r²SCAN+rVV10 predicts that C₁₈H₁₆O₃ in P2₁ has an electron occupation of the 2p subshell per carbon atom of 2.8, a centroid of the occupied C 2p PDOS (E_VBM = 0) of -5.21 eV, an electron occupation of the 1s subshell per hydrogen atom of 0.7, a centroid of the occupied H 1s PDOS (E_VBM = 0) of -6.20 eV, an electron occupation of the 2p subshell per oxygen atom of 4.5 and a centroid of the occupied O 2p PDOS (E_VBM = 0) of -4.64 eV.

r2SCAN meta-GGA gives Y₂Pt₃AuGa₄ in P4̄m2 an electron occupation of the 4d subshell per yttrium atom of 1.9, an occupied Y 4d band center relative to the Fermi level of -2.59 eV, an electron occupation of the 5d subshell per platinum atom of 9.0, an occupied Pt 5d band center relative to the Fermi level of -3.67 eV, an electron occupation of the 5d subshell per gold atom of 9.5 and an occupied Au 5d band center relative to the Fermi level of -5.32 eV.